First-principles data

Calculations on 2H-NbSe2 (P63/mmc) with r2SCAN+rVV10 yield a rms displacement along one axis at 0 K (Nb) of 0.035 Å and a rms displacement along one axis at 0 K (Se) of 0.040 Å.
With r2SCAN+rVV10, we obtain for CuAu-ordered InGaSb2 a rms displacement along one axis at 0 K (In) of 0.043 Å, a rms displacement along one axis at 0 K (Ga) of 0.047 Å and a rms displacement along one axis at 0 K (Sb) of 0.040 Å.
With r2SCAN+U, we obtain for kagome-staircase Ni3V2O8 a rms displacement along one axis at 0 K (Ni) of 0.039 Å, a rms displacement along one axis at 0 K (V) of 0.036 Å and a rms displacement along one axis at 0 K (O) of 0.055 Å.
Calculations on inverse Heusler Fe2CoGe with DFT-r2SCAN yield a rms displacement along one axis at 0 K (Fe) of 0.039 Å, a rms displacement along one axis at 0 K (Co) of 0.040 Å and a rms displacement along one axis at 0 K (Ge) of 0.038 Å.
Calculations on monoclinic V2O3 with r2SCAN+U yield a rms displacement along one axis at 0 K (V) of 0.037 Å and a rms displacement along one axis at 0 K (O) of 0.052 Å.
With DFT-r2SCAN, we obtain for BaCa(HPO4)2 (P21/c) a rms displacement along one axis at 0 K (Ba) of 0.039 Å, a rms displacement along one axis at 0 K (Ca) of 0.050 Å, a rms displacement along one axis at 0 K (H) of 0.122 Å, a rms displacement along one axis at 0 K (P) of 0.043 Å and a rms displacement along one axis at 0 K (O) of 0.063 Å.
Calculations on Ti3VN4 (Pm-3m) with DFT-r2SCAN yield a rms displacement along one axis at 0 K (Ti) of 0.039 Å, a rms displacement along one axis at 0 K (V) of 0.038 Å and a rms displacement along one axis at 0 K (N) of 0.049 Å.
Calculations on cryolite-type Na3NiF6 with r2SCAN+U yield a rms displacement along one axis at 0 K (Na) of 0.068 Å, a rms displacement along one axis at 0 K (Ni) of 0.041 Å and a rms displacement along one axis at 0 K (F) of 0.067 Å.
With r2SCAN+rVV10, we obtain for CsHoCdTe3 (Cmcm) a rms displacement along one axis at 0 K (Cs) of 0.051 Å, a rms displacement along one axis at 0 K (Ho) of 0.039 Å, a rms displacement along one axis at 0 K (Cd) of 0.046 Å and a rms displacement along one axis at 0 K (Te) of 0.041 Å.
With DFT-r2SCAN, we obtain for Li2PdH2 (I4/mmm) a rms displacement along one axis at 0 K (Li) of 0.090 Å, a rms displacement along one axis at 0 K (Pd) of 0.041 Å and a rms displacement along one axis at 0 K (H) of 0.153 Å.
With r2SCAN+rVV10, we obtain for HgZnTe2 (P-4m2) a rms displacement along one axis at 0 K (Hg) of 0.046 Å, a rms displacement along one axis at 0 K (Zn) of 0.052 Å and a rms displacement along one axis at 0 K (Te) of 0.041 Å.
With DFT-r2SCAN, we obtain for kagome Fe3Sn2 a rms displacement along one axis at 0 K (Fe) of 0.044 Å and a rms displacement along one axis at 0 K (Sn) of 0.037 Å.